Formula  Space group  Functional  Formation energy per atom [eV atom⁻¹]
Mg4 Pd1 Pt5  Pmmm, orthorhombic  DFT-r2SCAN  -0.73